First-principles data

SCAN+rVV10 run on In3Se2S (space group P3m1), neutral missing In atom (site 1 of 6), 36-atom cell, μi = μi(pure element) (remark: doubtful: it includes the strain energy of another functional's geometry) finished: formation energy = 3.17 eV